DFT results

PBE+U run on Rb3MnNiO4 (space group Cmcm) finished: largest spin moment on one atom = 3.780 μB